{"compound": "lithium vanadium oxide LiVO3", "space_group": "#15", "system": "(110) face", "method": "r²SCAN", "surface energy [J m⁻²]": 0.39}
{"compound": "AlCa2SbO6 (111)", "space_group": "#14", "method": "r²SCAN", "surface energy [J m⁻²]": 1.57}
{"compound": "potassium yttrium telluride KYTe4", "space_group": "#125", "system": "(001) face", "method": "r2SCAN+rVV10", "surface energy [J m⁻²]": 0.37}
{"compound": "ScSbS3 (100)", "space_group": "#62", "method": "r²SCAN", "surface energy [J m⁻²]": 0.45}
{"compound": "bismuth molybdenum telluride Bi2Mo3Te3", "space_group": "#12", "system": "(10-1) face", "method": "r2SCAN+rVV10", "surface energy [J m⁻²]": 0.30}
{"compound": "LaBaSbTe (11-20)", "space_group": "#160", "method": "r²SCAN", "surface energy [J m⁻²]": 0.72}
{"compound": "CaSb2O4 (210)", "space_group": "#135", "method": "r²SCAN", "surface energy [J m⁻²]": 0.48}
{"compound": "KAgMo6S6", "space_group": "P-6", "system": "(21-30) surface", "method": "r²SCAN", "remark": "perhaps lowered by a distortion", "surface energy [J m⁻²]": 0.26}
{"compound": "Rb2NaCaBiSe", "space_group": "P4/nmm", "system": "(102) surface", "method": "r2SCAN+rVV10", "surface energy [J m⁻²]": 0.37}
{"compound": "NaPb2IO6", "space_group": "Pa-3", "system": "(100) surface", "method": "r²SCAN", "surface energy [J m⁻²]": 0.62}
{"compound": "W3Mo", "space_group": "Pm-3n", "system": "(221) surface", "method": "r²SCAN", "surface energy [J m⁻²]": 3.71}
{"compound": "BaLa2GeTe2", "space_group": "P-3m1", "system": "(01-12) surface", "method": "r²SCAN", "surface energy [J m⁻²]": 0.44}
{"compound": "nickel vanadium oxide NiV2O6", "space_group": "#12", "system": "(001) face", "method": "r²SCAN", "surface energy [J m⁻²]": 0.36}
{"compound": "ZnSc8Ti9N18", "space_group": "P-31m", "system": "(2-1-13) surface", "method": "r²SCAN", "surface energy [J m⁻²]": 1.61}
{"compound": "cesium indium chloride Cs3In5Cl12", "space_group": "#229", "system": "(411) face", "method": "r2SCAN+rVV10", "remark": "perhaps lowered by a distortion", "surface energy [J m⁻²]": 0.12}
{"compound": "MgAs2Cl2 (01-14)", "space_group": "#164", "method": "r2SCAN+rVV10", "remark": "may be polar", "surface energy [J m⁻²]": 0.50}
{"compound": "ordered Sn0.5Si0.5 (10-11)", "space_group": "#186", "method": "r²SCAN", "remark": "may be polar", "surface energy [J m⁻²]": 1.08}
{"compound": "lutetium uranium oxide Lu2UO6", "space_group": "#15", "system": "(42-1) face", "method": "r²SCAN", "surface energy [J m⁻²]": 0.85}
{"compound": "WSeS (0001)", "space_group": "#187", "method": "r2SCAN+rVV10", "surface energy [J m⁻²]": 0.19}
{"compound": "bismuth indium gallium oxide Bi4In8Ga4O21", "space_group": "#8", "system": "(10-2) face", "method": "GGA-PBEsol", "surface energy [J m⁻²]": 0.94}
{"compound": "calcium hafnium oxide Ca6HfO8", "space_group": "#225", "system": "(210) face", "method": "r²SCAN", "surface energy [J m⁻²]": 1.34}
{"compound": "antifluorite SnMg2 (211)", "space_group": "#225", "method": "r2SCAN+rVV10", "surface energy [J m⁻²]": 0.88}
{"compound": "B2 AlRu (310)", "space_group": "#221", "method": "r²SCAN", "surface energy [J m⁻²]": 2.71}
{"compound": "Ca-Pd-Zn compound Ca2Pd2Zn", "space_group": "#71", "system": "(013) face", "method": "r²SCAN", "surface energy [J m⁻²]": 0.93}
{"compound": "Ti3HfAlMg3N8 (01-12)", "space_group": "#166", "method": "r²SCAN", "surface energy [J m⁻²]": 1.30}
{"compound": "tetragonal scheelite VBiO4 (101)", "method": "r2SCAN+rVV10", "surface energy [J m⁻²]": 0.64}
{"compound": "AgZn2AlTe4", "space_group": "I-42m", "system": "(110) surface", "method": "r²SCAN", "surface energy [J m⁻²]": 0.32}
{"compound": "NbTlI3Br3 (21-31)", "space_group": "#146", "method": "r2SCAN+rVV10", "surface energy [J m⁻²]": 0.18}
{"compound": "Ti-W compound TiW", "space_group": "#65", "system": "(111) face", "method": "r²SCAN", "surface energy [J m⁻²]": 2.58}
{"compound": "β-BeI2 (211)", "method": "r2SCAN+rVV10", "remark": "perhaps lowered by a distortion", "surface energy [J m⁻²]": 0.26}
{"compound": "SrGe7N10", "space_group": "Pc", "system": "(11-1) surface", "method": "r²SCAN", "remark": "may be polar", "surface energy [J m⁻²]": 1.62}
{"compound": "radium lead oxide Ra3PbO", "space_group": "#148", "system": "(10-14) face", "method": "r²SCAN", "surface energy [J m⁻²]": 0.15}